{"compound": "rhombohedral Pb3HgSnS5", "space_group": "R3m", "method": "SCAN", "remark": "doubtful", "electron effective mass [m_0]": 0.23}
{"compound": "cubic Ta6GaSb", "space_group": "Pm-3", "method": "mBEEF", "N(E) within ~0.2 eV of EF [states/eV per atom]": 1.140}
{"compound": "orthorhombic Ag3Au5", "space_group": "Amm2", "method": "M11-L", "N(E) within ~0.2 eV of EF [states/eV per atom]": 0.263}
{"compound": "tetragonal RbSrBi", "space_group": "P4/nmm", "method": "DFT (PBEsol)", "remark": "doubtful", "direction-averaged optical dielectric constant": 7.135, "mean long-wavelength refractive index": 2.671}